DFT results

1. amorphous InGaZnO4 of low density (5.53 g/cm³), O atom (bonded to 1 Ga and 3 Zn at 1.88 to 2.04 Å), defect-free, quenched sample 8: LAK on r2SCAN geometries (remark: such values missed their lab check; a learned potential made the glass) quadrupole coupling C_Q of ¹⁷O -1.89 MHz
2. amorphous Ga-Zn oxide (Ga:Zn = 1:2), O atom (bonded to 1 Ga and 3 Zn; to 1 Ga and 2 Zn without the defect; 3.21 Å from the defect) at interstitial H (charge -1; as a hydroxyl; nearest metals Ga at 2.3 Å, Zn at 2.3 Å, Zn at 2.4 Å, Zn at 2.6 Å and Zn at 2.7 Å): r2SCAN (remark: such values missed their lab check; a learned potential made the glass; metals trap two of the electrons, and in HSE06 such forms are almost never as stable as charge +1; includes a lasting rearrangement of the glass) quadrupole coupling C_Q of ¹⁷O -3.18 MHz, field-gradient asymmetry η 0.29
3. amorphous In-Ga-Zn oxide (In:Ga:Zn = 1:1:2), O atom (bonded to 2 In and 2 Zn; 2.92 Å from the defect) at interstitial H (charge -1; as a hydroxyl; nearest metals Zn at 2.4 Å, Zn at 2.4 Å, Zn at 2.5 Å, Ga at 2.8 Å and In at 3.0 Å): r2SCAN (remark: such values missed their lab check; a learned potential made the glass; it may ionize in a larger cell; metals trap two of the electrons, and in HSE06 such forms are almost never as stable as charge +1) quadrupole coupling C_Q of ¹⁷O 2.84 MHz, field-gradient asymmetry η 0.42
4. amorphous In-Ga-Zn-O (In:Ga:Zn = 1:3:2), O atom (bonded to 3 Ga and 1 Zn; 3.27 Å from the defect) at interstitial H (charge -1; as a hydroxyl; nearest metals Zn at 2.3 Å, Ga at 2.4 Å, Ga at 2.4 Å, In at 2.8 Å and In at 3.2 Å): LAK on r2SCAN geometries (remark: such values missed their lab check; a learned potential made the glass; metals trap two of the electrons, and in HSE06 such forms are almost never as stable as charge +1; includes a lasting rearrangement of the glass) quadrupole coupling C_Q of ¹⁷O -2.57 MHz